Simulation summary

* trigonal LaAl2Si2 [P-3m1], biaxially strained by +3% in the (0001) plane: HSE06 lowest optical phonon frequency at Γ (imaginary shown as negative) 132.2 cm^-1
* Ga2AlP2As [P-3m1], at 6 GPa: LDA (VWN) density of electronic states g(E) within roughly 0.2 eV on either side of the Fermi level 0.410 states/eV per atom
* orthorhombic HfTi2Mo [Immm]: r2SCAN cell volume per atom 18 Å^3/atom
* Zn4SSe3 [I-42m], +2% uniaxial strain along [001]: r2SCAN cell volume per atom 22 Å^3/atom
* hexagonal WMo2Se2Te4 [P-6m2], biaxially strained by -3% in the (0001) plane: mBEEF calculated VBM–CBM gap 0.6 eV
* MgTe [R3m], +0.5% biaxial strain in the (0001) plane: r2SCAN unit-cell edge length a 4.598 Å, cell parameter along the c axis 33.43 Å, theoretical density 3.709 g/cm3, mean nearest-neighbour distance 2.804 Å, minimum distance from Te to its nearest neighbors 2.804 Å, longest Te bond length in the first coordination shell 2.809 Å; vs observed: unstrained MgTe (wurtzite, P63mc): density = 3.85 g/cm³
* Ta2VSi2Ge [Cmmm]: SG4 calculated VBM–CBM gap 0.0 eV
* tetragonal AlBN2 [P-4m2], pressure: 2 GPa: PBEsol calculated VBM–CBM gap 2.4 eV
* MoAs [P-6m2]: HSE06 cell volume per atom 16 Å^3/atom
* tetragonal TaW2Mo5 [I4/mmm]: PET-OMAD-S (machine-learned potential) polycrystalline shear modulus in the Voigt-Reuss-Hill approximation 97.50 GPa, Young's modulus (Voigt–Reuss–Hill average) 259.9 GPa, c11 383.1 GPa, c12 216.2 GPa, c13 177.2 GPa, c33 421.4 GPa
* BP [Fm-3m]: r2SCAN theoretical density 3.442 g/cm3, mean nearest-neighbour distance 2.160 Å, unit-cell edge length a 4.320 Å, mean bond length between the B site and its 6 nearest neighbours 2.160 Å; vs observed: BP (zincblende, F-43m): density = 2.94 g/cm³
* Ba2PBr [R-3m]: PET-OMat-S (machine-learned potential) heat of formation -1.6 eV/atom